Simulation summary

formula & symmetry & system & observed & theory & remark & result \\
\hline
dicopper telluride (Cu2Te) & Cmcm, no. 63 & - & Cu2Te (phase not stated): formation enthalpy -10 kcal/mol (298 K) & HSE06+D3(BJ) & doubtful: it includes the strain energy of another functional's geometry & E_form 0.05 eV per atom \\
(11-20) MgSnCoF6 surface & P312, no. 149 & 8.0 Å slab & - & DFT (PBEsol) & - & surface energy 0.40 J/m^2 \\
(100) perovskite gadolinium indate surface & - & 8.8 Å slab & - & v2-sregTM & - & total magnetic moment per atom 1.40 μB/atom \\
V2Fe & P-3m1, no. 164 & - & - & PET-OMat-S (machine-learned potential) & without LO-TO splitting & maximum zone-center phonon frequency (no LO-TO splitting) 303 cm-1 \\
HfZr3NbN5 & I4mm, no. 107 & Hf_Zr[0] defect (site 3 of 3), supercell of 50 atoms & - & DFT (PBEsol) & doubtful: the cells may differ in a second way, such as a distortion that only some of them made, so their differences needn't come from the stated change & density of states within about 0.4 eV of the Fermi energy 0.318 states/eV per atom \\
Sc3Zr5N8 & R-3m & neutral N vacancy (next to 2 Sc and 4 Zr), 32-atom cell, from the pure elements & - & DFT (PBEsol) & - & formation energy 3.69 eV \\
Ga7P3As3Sb & R3m, no. 160 & In_Ga defect (site 5 of 7), 1-in-21 replacement & - & r2SCAN meta-GGA & - & lattice parameter along the a axis 4.003 Å; lattice parameter c 68.72 Å; ⟨d⟩ from the doped site to its 4 NNs 2.570 Å; volume change per atom 1.111 % \\
Eu2SO6 & C2/c, no. 15 & Vac_O[0] defect (site 3 of 3), supercell of 36 atoms & - & r2SCAN meta-GGA & - & density of states within about 0.4 eV of the Fermi energy 0.377 states/eV per atom; degree of spin polarisation around EF 100 %; net magnetic moment of the simulation cell (spin only) 50 Bohr magnetons; largest local spin magnetic moment μ_spin 6.224 Bohr magnetons \\